formula	space group	functional	result	experiment
trigonal Zn₃STe₂	P3m1, trigonal	DFT-r2SCAN	lowest optical phonon at the zone centre (negative if imaginary) 40.32 cm⁻¹; mean lattice thermal conductivity at 300 K 7.301 W/(m K); lattice thermal conductivity across the c axis at 300 K 7.161 W/(m K); lattice thermal conductivity along the c axis at 300 K 7.579 W/(m K); mean lattice thermal conductivity at 300 K with a single isotope of each element 7.493 W/(m K)	-
tetragonal Mg₂Zn₃O₅ (magnesium zinc oxide)	I4̄m2, tetragonal	DFT-HSE06	computed band gap 3.13 eV	Zn0.6Mg0.4O (alloy, wurtzite, P63mc): optical gap 4.35 eV (film, 298 K, direct-gap plot, excitonic edge, barrier layer, optical transmittance)